Simulation summary

| compound | symmetry | system | functional | result |
|---|---|---|---|---|
| TaSiC2 | R3m | - | DFT (PBEsol) | N(E) within ~0.2 eV of EF 0.386 states/eV per atom; mean magnitude of the group velocity on the Fermi surface 3.713 10⁵ m/s |
| Mg2STe | No. 156 | -1% (11-20) biaxial strain | DFT (PBEsol) | lattice constant a 4.257 Å; lattice parameter c 6.866 Å; D_calc 3.176 g/cm³; mean NN distance 2.523 Å; shortest Te–X distance (X in the first shell) 2.706 Å; maximum first-shell bond length around tellurium 2.787 Å |
| In2Al3As2Sb3 | No. 8 | - | PET-OMat-S (machine-learned potential) | compression modulus 49 GPa |
| InGaBiCl | No. 186 | - | PBE+D3(BJ) | formation enthalpy -0.31 eV atom⁻¹ |